First-principles data

DFT-r2SCAN gives a Zn atom (bonded to 4 O; 2.99 Å from the defect) at an O vacancy (charge +2; the missing O was bonded to 1 In, 1 Ga and 2 Zn; nearest metals Zn at 2.1 Å, Zn at 2.3 Å, In at 2.5 Å, Zn at 3.0 Å and Ga at 3.1 Å) in a-InGaZnO₄ (cooling rate 3 K/ps) (remark: such values missed their lab check; a learned potential made the glass; includes a lasting rearrangement of the glass) a C_Q(⁶⁷Zn) of -19.0 MHz and an EFG asymmetry parameter η of 0.12. r2SCAN with semicore states predicts that a Zn atom (bonded to 4 O at 1.94 to 2.05 Å) in a-InZnO (In:Zn = 1:3) (pristine, quenched model 4) (remark: such values missed their lab check; a learned potential made the glass) has a C_Q(⁶⁷Zn) of 22.3 MHz.